cubic pyrochlore Y2Ge2O7 by GLLB-SC => calculated band gap in GLLB-SC 5.71 eV